Calculated properties

| Crystal | System | Functional | Remark | ΔE(∞), reactants and products each at infinite separation [eV] |
|---|---|---|---|---|
| Si₂Ge≡Si• centre near the interface of SiO2 on Si0.75Ge0.25(110) pseudomorphically strained to Si | 0.8 Å into the Si0.75Ge0.25 from interface 2, total charge 0, reaction: Si• + HF → Si-F + H | RPBE | one path at one site in one model; not checked against measurements | 0.96 |
| Ge dangling bond back-bonded to three Ge atoms near the GeO2/Ge(001) interface | 1.5 Å into the Ge from interface 2, total charge 0, reaction: Ge• + HF → Ge-F + H | RPBE | one path at one site in one model; not checked against measurements | 2.22 |
| Ge dangling bond back-bonded to three Ge atoms near the HfO2/Ge(001) interface | 0.7 Å into the Ge from interface 2, the lower (001) face of Ge against HfO2, total charge 0, reaction: Ge• + HF → Ge-F + H | r2SCAN+rVV10 | one path at one site in one model; not checked against measurements | 0.88 |